First-principles data

At the HSE06 level, the (100) surface of PdAuAg4 in C2/m (4.3 Å film) (remark: doubtful) shows an electron work function of 4.16 eV.
According to r2SCAN, a (100) film of ScGeTe (about 10 Å thick (on the ordered crystal's own axes)) has an electron work function of 4.53 eV.
According to PBEsol, a Ti₃Co₂Al₃(101̄0) slab in P6̄2m (thickness t = 5.8 Å) has an electron work function of 4.14 eV.
At the rVV10 level, the (110) surface of IrRhGe4 in I41/amd (6.2 Å film) shows an electron work function of 4.70 eV.
At the HSE06 level, a film with its surfaces parallel to the (100) planes of V₆Mo (slab thickness ca. 9 Å, Miller indices {332} referred to the underlying cubic lattice) shows an electron work function of 3.95 eV.
According to LDA, a TiNb₅Mo₆(001) slab in Immm (thickness t = 20.3 Å) has an electron work function of 4.39 eV.
According to PBEsol, the (010) surface of CaY3Bi4 in P2/c (8.8 Å film) has an electron work function of 4.18 eV.
According to r2SCAN, the (010) surface of Ta3MoAs3P in Cm (8.4 Å film) has an electron work function of 4.81 eV.
At the r2SCAN+SOC level, a CaPdCuGa(112̄0) slab in R3m (thickness t = 17.1 Å) shows an electron work function of 3.88 eV.
At the r2SCAN level, a film with its surfaces parallel to the (101̄0) planes of Sr₅Mg (approximately 12 Å in thickness, {11-20}-oriented in the parent hexagonal frame, calcium in place of the outermost strontium) shows an electron work function of 2.62 eV.
At the r2SCAN level, a CuSn₂(001) slab in Pnma (thickness t = 17.6 Å) shows an electron work function of 4.50 eV.
At the PBEsol level, a Pt₅Ni₄(110) slab in I4/mmm (thickness t = 5.7 Å) shows an electron work function of 5.49 eV.
At the r2SCAN level, a Ba₈Ca(100) slab in I4/mmm (thickness t = 19.1 Å) shows an electron work function of 2.34 eV.
According to BEEF-vdW, a MgSn₅(101̄0) slab in P6̄2m (thickness t = 14.8 Å) has an electron work function of 4.29 eV.
At the PBEsol level, the (10-10) surface of Mg3RuPd2Sn3 in P-62m (19.7 Å film) shows an electron work function of 4.35 eV.
At the PBEsol level, a La₂Sb(100) slab in P4/nmm (thickness t = 9.2 Å) shows an electron work function of 2.92 eV.